DFT results

Fm-3m TiN(100) on Pna21 CdP2(100)
functional: r2SCAN+rVV10
remark: this method failed a lab check: work of separation
work of separation W_sep: 0.70 J/m^2

rhombohedral As(0001)/oP10-CrB4(001) interface
functional: r2SCAN+rVV10
work of separation W_sep: 1.43 J/m^2
minimum interfacial distance: 2.13 Å
CPD: -0.55 eV